According to r2SCAN, Mn2RhIn in I4/mmm, #139 has a density of 8.56 g/cm³, a cohesive energy of 3.84 eV/atom and a states at Fermi level of 0.436 per eV per atom.
According to r2SCAN, BaNi2As4 in Immm, #71 has a density of 6.25 g/cm³, an energy above competing phases of 53 meV/atom, a cohesive energy of 3.81 eV/atom and a states at Fermi level of 0.27 per eV per atom.